We ran DFT (r2SCAN) on Sr₁₃La₆O₁₉ (space group #148) and found that its volume per atom is 17 Å^3/atom.
When calcium zirconium selenide (space group #12) is calculated with DFT (r2SCAN), the density ρ is 4.34 g/cm3 and the cohesive energy is 4.84 eV/atom.
We ran r²SCAN+rVV10 on CrZn₃P₄ (space group #1) and found that its ΔH_f is -0.3 eV/atom.
When Ca₃Fe₂B₄C₄As₂ (space group #5) is calculated with DFT (r2SCAN), the magnetization M is 0.0 μB/atom.
We ran hybrid DFT (HSE06) on Bi₂MgHfO₈ (space group #44) and found that its theoretical energy band gap is 1.2 eV.
We ran r²SCAN+rVV10 on CuZrSbO₅ (space group #1) and found that its ΔH_f is -2.0 eV/atom.
When Nb₁₀V₁₄GaSn₇H₂ (space group #25) is calculated with DFT (r2SCAN), the density ρ is 7.76 g/cm3, the energy above the lowest-energy combination of other phases is 60 meV/atom, the cohesive energy is 4.87 eV/atom and the electronic density of states at the Fermi level N(E_F) is 0.61 per eV per atom.
We ran r²SCAN+rVV10 on BaZnSbTe₄ (space group #14) and found that its volume per atom is 34 Å^3/atom.